With r²SCAN+rVV10, we obtain for MoO2Cl2 adsorbed on amorphous MoO3 with 4.1 × 10¹⁴ OH/cm² (model of Mo native oxide) (1.46 nm² cell) (remark: one patch of a glass that a learned potential made) a shortest distance from the molecule's Mo to the surface's O of 2.22 Å, a shortest distance from the molecule's O to the surface's H of 1.77 Å, an elongation of the molecule's most stretched Mo-O bond on adsorption of 4 % and a net Bader charge of the adsorbed molecule of -0.01 e.